Calculated properties

With HSE06 hybrid DFT, we obtain for CaGe2 in P42/mnm (remark: doubtful: it includes the strain energy of another functional's geometry) a formation enthalpy of 0.1 eV/atom.
With GW (G0W0@r2SCAN), we obtain for MgSc2SnO6 in R3 a theoretical VBM–CBM gap of 5.9 eV.